DFT results

- ZnBaGeSe4 [Ama2]: r2SCAN, for one domain at 0 K abs(d_33) 0.4 pC/N
- ordered Ba0.5Ca0.5CuO2 [P4/mmm]: r2SCAN+U elastic shear modulus 68 GPa, Young's modulus (Y) 173 GPa
- Al2SnTe [I-42d]: r2SCAN computed smallest direct band-gap energy E_g,dir 1.46 eV
- scandium titanium germanide Sc2Ti3Ge4 [P21/c], (1 1 -3) surface plane: r2SCAN γ_surf 1.7 J m⁻²